Computed values

An N atom (in C2H7NSSb; bonded to 2 C and Sb; accepting an H bond from O) of the adsorbed product of the step O-Sb(NMe2)2* + H2S → O-Sb(NMe2)(SH)* + HNMe2 (earlier: Sb(NMe2)3 binds at O-H and loses NMe2 as HNMe2) on (101) surface of α-cristobalite SiO2 with a single-silanol density of 4.9 nm⁻² (at a coverage of 0.61/nm²) was studied in PBEsol ΔSCF on r²SCAN+rVV10 geometries (remark: not checked against measurements; the product may have lower forms; less sure, as electrons probably drifted into a level that the hole pulls down), where its core-level N 1s binding-energy shift (relative to N bonded to 2 C and Sb in gaseous Sb(NMe2)3) equals 1.04 eV.